When Ti(NH2)(HF)F3* dissociation into Ti(NH2)F3* and HF* on the N/Ti-terminated TiN(100) surface is calculated with harmonic transition-state theory on r²SCAN+rVV10//rev-vdW-DF2 (remark: the same calculation in rev-vdW-DF2 missed its lab check on barriers; freeing the products takes more than this barrier; a reactant or product has no intact minimum), the log10 of the forward rate constant in s⁻¹ (200 °C) is 10.2, the log10 of the forward rate constant in s⁻¹ (300 °C) is 10.7 and the log10 of the forward rate constant in s⁻¹ (400 °C) is 11.0.
We ran harmonic transition-state theory on optB88-vdW//rev-vdW-DF2 on cyclo[CCCH2CH2CCHCHCH2]* + * → cyclo[CCCH2CHCCHCHCH2]* + H* over Rh(211) (remark: the same calculation in rev-vdW-DF2 missed its lab check on barriers) and found that its log10 of the forward rate constant in s⁻¹ (200 °C) is 6.9, its log10 of the forward rate constant in s⁻¹ (300 °C) is 8.0, its log10 of the forward rate constant in s⁻¹ (400 °C) is 8.8 and its log10 of the backward rate constant in s⁻¹ (300 °C, per site at unit coverages) is 6.1.
When the reaction CH3NC* → CH2NC* + H* on Mo(110) is calculated with harmonic transition-state theory on rev-vdW-DF2 (remark: this method missed its lab check on barriers), the log10 of the forward rate constant in s⁻¹ (200 °C) is 4.0, the log10 of the forward rate constant in s⁻¹ (300 °C) is 5.5, the log10 of the forward rate constant in s⁻¹ (400 °C) is 6.6 and the log10 of the backward rate constant in s⁻¹ (300 °C, per site at unit coverages) is 5.0.
When SiH2(ads) → SiH(ads) + H(ads) on tetragonal MoSi2(110) (Mo/Si termination) is calculated with harmonic transition-state theory on RPBE//rev-vdW-DF2 (remark: only an estimate, as no saddle converged), the log10 of the forward rate constant in s⁻¹ (200 °C) is 12.2, the log10 of the forward rate constant in s⁻¹ (300 °C) is 12.4, the log10 of the forward rate constant in s⁻¹ (400 °C) is 12.5 and the log10 of the backward rate constant in s⁻¹ (300 °C, per site at unit coverages) is 12.3.
We ran harmonic transition-state theory on RPBE//rev-vdW-DF2 on the reaction Ru(PhEt)* + O* → Ru* + cyclo[C(CH2CH3)(O)CHCHCHCHCH]* on Ru(0001) (PhEt: ethylbenzene) (remark: only an estimate, as no saddle converged) and found that its log10 of the forward rate constant in s⁻¹ (200 °C, per site at unit coverages) is -16.3, its log10 of the forward rate constant in s⁻¹ (300 °C, per site at unit coverages) is -11.5, its log10 of the forward rate constant in s⁻¹ (400 °C, per site at unit coverages) is -8.2 and its log10 of the backward rate constant in s⁻¹ (300 °C, per site at unit coverages) is 2.9.
We ran harmonic transition-state theory on r²SCAN+rVV10//rev-vdW-DF2 on the reaction NbCp(CO)* → Nb(CO)* + (Cp)* on Si-terminated NbSi2(10-12) (remark: the same calculation in rev-vdW-DF2 missed its lab check on barriers; the surface itself rearranges; the barrier may be too low, as DFT didn't follow the whole path) and found that its log10 of the forward rate constant in s⁻¹ (200 °C) is -18.6, its log10 of the forward rate constant in s⁻¹ (300 °C) is -13.0, its log10 of the forward rate constant in s⁻¹ (400 °C) is -9.1 and its log10 of the backward rate constant in s⁻¹ (300 °C, per site at unit coverages) is -1.0.
When the reaction cyclo[CH2CH2CH2CH2CH]* → cyclo[CH2CH2CH2CHCH]* + H* on Al-terminated Al3Ti(110) is calculated with harmonic transition-state theory on r²SCAN+rVV10//rev-vdW-DF2 (remark: the same calculation in rev-vdW-DF2 missed its lab check on barriers), the log10 of the forward rate constant in s⁻¹ (200 °C) is 3.0, the log10 of the forward rate constant in s⁻¹ (300 °C) is 4.7, the log10 of the forward rate constant in s⁻¹ (400 °C) is 5.9 and the log10 of the backward rate constant in s⁻¹ (300 °C, per site at unit coverages) is 5.9.
We ran harmonic transition-state theory on rev-vdW-DF2 on F transfer from adsorbed Al(N(CH3)2)2F to the Al-terminated RuAl(100) surface to leave adsorbed Al(N(CH3)2)2 (remark: this method missed its lab check on barriers) and found that its log10 of the forward rate constant in s⁻¹ (200 °C) is 1.0, its log10 of the forward rate constant in s⁻¹ (300 °C) is 3.2, its log10 of the forward rate constant in s⁻¹ (400 °C) is 4.7, its log10 of the backward rate constant in s⁻¹ (300 °C, per site at unit coverages) is 9.9 and its log10 of the reaction probability per collision from the gas (300 °C) is 0.0.